At the RPBE//r²SCAN+rVV10 level, the reaction AlCl* + F* + HCl(g) → AlCl2* + HF(g) at the added Al atom (originally bonded to 5 F) on α-AlF3 (01-12) surface with one additional AlF3 unit on it (1.92 nm² cell) (remark: not checked against measurements; a state may be metastable) shows a reaction energy of the ligand's uptake of 0.53 eV. At the r²SCAN+rVV10 level, the reaction Hf(acnac)2* + Hacnac(g) → Hf(acnac)3* + H* (on O) (acnac = 4-iminopent-2-en-2-olate) at a top Hf atom (originally bonded to 5 O) on bare a-HfO2 slab (1.19 nm² cell) (remark: not checked against measurements; a state may be metastable; crowded by its periodic images; one patch of a glass that a learned potential made) shows a reaction energy of the ligand's uptake of -1.37 eV. According to ωB97M-V//r²SCAN+rVV10, the reaction Hf* + F* + Hhfac(g) → Hf(hfac)* + HF(g) at a top Hf atom (originally bonded to 6 F) on amorphous HfOF2 (a-HfOF2) (1.39 nm² cell) (remark: not checked against measurements; a state may be metastable; one site of one small amorphous model) has a reaction energy of the ligand's uptake of -0.39 eV. According to HSE06-D3(BJ)//r²SCAN+rVV10, the reaction HfI2* + F* + HI(g) → HfI3* + HF(g) at a top Hf atom (originally bonded to 6 F) on HfF4 (100) (1.52 nm² cell) (remark: not checked against measurements; a state may be metastable) has a reaction energy of the ligand's uptake of 0.73 eV. At the RPBE//r²SCAN+rVV10 level, the reaction Ni(SMe2)* + SMe2(g) → Ni(SMe2)2* at a top Ni atom (originally bonded to 5 Cl) on NiCl2(10-14) (1.44 nm² cell) (remark: not checked against measurements) shows a reaction energy of the ligand's uptake of 0.24 eV. At the rev-vdW-DF2//r²SCAN+rVV10 level, the reaction Ga(Me2amd)2* + F* + H(Me2amd)(g) → Ga(Me2amd)3* + HF(g) (Me2amd = N,N'-dimethylacetamidinate) at a top Ga atom (originally bonded to 3 F and 2 O) on fluorinated β-phase Ga2O3(010) with 11.6 F per square nanometre (1.37 nm² cell) (remark: not checked against measurements; a state is an ion pair, not a neutral adsorbed molecule; a state may be metastable; the surface is metastable, as it has a lower form) shows a reaction energy of the ligand's uptake of 0.19 eV. According to rev-vdW-DF2//r²SCAN+rVV10, the reaction SnCl3* + F* + SiCl4(g) → SnCl4* + SiFCl3(g) at a top Sn atom (originally bonded to 6 F) on SnF4 (001) (1.65 nm² cell) (remark: not checked against measurements; a state may be metastable) has a reaction energy of the ligand's uptake of -0.32 eV. According to RPBE//r²SCAN+rVV10, the reaction In(SCH3)* + CH3SH(g) → In(SCH3)2* + H* (on O) at a top In atom (originally bonded to 5 O) on bare bixbyite In2O3(111) (1.78 nm² cell) (remark: not checked against measurements; a state may be metastable) has a reaction energy of the ligand's uptake of -0.39 eV. At the r²SCAN+rVV10 level, the reaction In* + F* + HI(g) → InI* + HF(g) at a top In atom (originally bonded to 6 F) on InF3 (01-12) (1.17 nm² cell) (remark: not checked against measurements) shows a reaction energy of the ligand's uptake of -0.60 eV. At the HSE06-D3(BJ)//r²SCAN+rVV10 level, the reaction Sn* + F* + SiH4(g) → SnH* + SiH3F(g) at a top Sn atom (originally bonded to 5 O and 1 F) on rutile-structured SnO2(110) after surface fluorination to 9.3 F/nm² (1.29 nm² cell) (remark: not checked against measurements; a state may be metastable; sensitive to the slab's thickness) shows a reaction energy of the ligand's uptake of -0.76 eV. At the ωB97M-V//r²SCAN+rVV10 level, the reaction Al* + F* + C2H6(g) → Al(C2H5)* + HF(g) at a top Al atom (originally bonded to 3 F and 3 O) on fluorinated α-Al2O3(0001), with 10.2 F per nm² (in a rebuilt form of the surface, 1.37 nm² cell) (remark: not checked against measurements; a state may be metastable; the starting site has a lower form; the surface has many rebuilt forms, and lower ones may exist) shows a reaction energy of the ligand's uptake of 1.81 eV. According to rev-vdW-DF2//r²SCAN+rVV10, the reaction Li* + PMe3(g) → Li(PMe3)* at a top Li atom (originally bonded to 5 F) on LiF (100) (1.18 nm² cell) (remark: not checked against measurements) has a reaction energy of the ligand's uptake of -0.34 eV. At the r²SCAN+rVV10 level, the reaction HfBr2* + F* + SiBr4(g) → HfBr3* + SiFBr3(g) at a top Hf atom (originally bonded to 6 F) on amorphous HfF4 (a-HfF4) (1.39 nm² cell) (remark: not checked against measurements; a state may be metastable; one site of one small amorphous model) shows a reaction energy of the ligand's uptake of -0.09 eV. At the rev-vdW-DF2//r²SCAN+rVV10 level, the reaction AlI* + F* + SiI4(g) → AlI2* + SiFI3(g) at a top Al atom (originally bonded to 4 F and 2 O) on amorphous AlOF (a-AlOF) (in a rebuilt form of the surface, 1.39 nm² cell) (remark: not checked against measurements; a state may be metastable; one site of one small amorphous model) shows a reaction energy of the ligand's uptake of 0.28 eV. At the r²SCAN+rVV10 level, the reaction GaCl2* + F* + HCl(g) → GaCl3* + HF(g) at a top Ga atom (originally bonded to 5 F) on GaF3(01-12) at its fivefold site (2.01 nm² cell) (remark: not checked against measurements; a state may be metastable) shows a reaction energy of the ligand's uptake of 0.74 eV. According to ωB97M-V//r²SCAN+rVV10, the reaction Zr* + F* + Hacac(g) → Zr(acac)* + HF(g) at a top Zr atom (originally bonded to 6 F) on amorphous ZrF4 (a-ZrF4) (1.39 nm² cell) (remark: not checked against measurements; one site of one small amorphous model) has a reaction energy of the ligand's uptake of -0.81 eV.